DFT results

triclinic ordered NaIn0.5Ga0.5Ge2N4 (space group P1, triclinic) / r2SCAN+rVV10 / D_calc 5.35 g/cm^3 / decomposition energy ΔEd (compound minus competing phases) 36 meV per atom / cohesive energy Ec 4.28 eV atom⁻¹